Computed values

Formula & Space group & Functional & Remark & E$_{f}$ [eV atom⁻¹] \\
\hline
Zr$_{4}$WN$_{4}$ & I4/m & DFT-PBEsol & - & -1.6 \\
UNi$_{2}$Si$_{2}$ & P4/nmm & DFT-r2SCAN & not the ground state; doubtful & -0.7 \\
Ti$_{5}$Pb & Cmmm & r2SCAN+SOC & - & -0.1 \\
Ag$_{4}$InSn$_{2}$Sb & I4/mmm & PET-OMat-S (machine-learned potential) & - & 0.2 \\
LaY2Ni4Zn2 & C2/m & MACE-MPA-0 (machine-learned potential) & - & -0.4 \\
Cu$_{2}$CrSe$_{4}$ & Ama2 & mBEEF & doubtful: it includes the strain energy of another functional's geometry & -0.1 \\
Ag$_{2}$AlGaSSe$_{3}$ & P1 & rSCAN & doubtful: it includes the strain energy of another functional's geometry & -0.7 \\
As2Te5 & C2/m & PET-OMAD-S (machine-learned potential) & doubtful: it includes the strain energy of another functional's geometry & 0.1 \\